First-principles data

## PtSbAs(100) slab (No. 62)
r2SCAN meta-GGA results
work function: 5.1 eV

## Ba3MgAu5 (Pmmn)
r2SCAN meta-GGA results
density: 9.06 g/cm³
energy above competing phases: 6 meV/atom
cohesive energy: 3.54 eV/atom
states at Fermi level: 0.50 per eV per atom

## ordered Cd0.5Zn0.5Te (No. 122)
r2SCAN meta-GGA results
density: 5.64 g/cm³
energy above competing phases: 4 meV/atom
cohesive energy: 2.33 eV/atom

## YAlGeTe (No. 164)
r2SCAN meta-GGA results
density: 4.83 g/cm³
energy above competing phases: 72 meV/atom
cohesive energy: 4.31 eV/atom
states at Fermi level: 0.18 per eV per atom

## Rh2Ge3Te3 (P-1), (001) surface
r2SCAN+rVV10 results
work function: 4.6 eV

## Ag2Al2TeS3 (C2)
r2SCAN+rVV10 results
magnetic moment: 0.0 μB per atom

## Bi7As9O24 (No. 1)
r2SCAN meta-GGA results
shear modulus: 20 GPa
Young's modulus: 48 GPa

## Fe2Pd5Pt2(001) slab (No. 8)
r2SCAN meta-GGA results
surface energy: 1.6 J/m²

## BeSiO3 (No. 167)
HSE06 hybrid DFT results
calculated band gap: 8.2 eV

## Hf17Ge18 (No. 63)
r2SCAN meta-GGA results
density: 11.38 g/cm³
energy above competing phases: 21 meV/atom
cohesive energy: 5.74 eV/atom
states at Fermi level: 0.29 per eV per atom

## LaCoAl (No. 12)
r2SCAN meta-GGA results
volume: 20 Å³ per atom

## K2NiO2(110) slab (No. 139), on: anion
r2SCAN+U results
adsorption energy of H on an anion: -0.38 eV